Computed values

Q: What does LDA give for NaLi3ZrSe2S2 (Cmm2)?
A: The formation energy is -1.29 eV per atom.